| compound | symmetry | case | theory | remark | result |
|---|---|---|---|---|---|
| InGa3SbAs3 | Amm2 | under an applied pressure of 2 GPa | PBEsol | without LO-TO splitting | top zone-centre optical mode 259 cm⁻¹ |
| GeSi2 | Imma | -1% uniaxial strain along [010] | PBEsol | - | computed direct band gap 0.820 eV |
| CdPb2S3 | Immm | -0.8% biaxial strain in the (001) plane | r2SCAN | - | ε∞ (isotropic average) 11.62; static refractive index n(0) averaged over directions 3.408 |
| TaNb2Al9 | Fmmm | - | PBEsol | doubtful | electron-phonon coupling constant λ 0.098; electron mean free path at 300 K 36.86 nm |